{"formula": "amorphous InGaZnO4 of low density (4.75 g/cm³)", "case": "Zn atom (bonded to 4 O; 3.42 Å from the defect) at an O vacancy (charge 0; the missing O was bonded to 2 In and 1 Ga; nearest metals In at 1.7 Å, Ga at 1.7 Å, In at 1.8 Å, Zn at 3.4 Å and In at 3.8 Å)", "xc": "LAK on r2SCAN geometries", "remark": "such values missed their lab check; a learned potential made the glass", "quadrupole coupling C_Q of ⁶⁷Zn [MHz]": -26.9}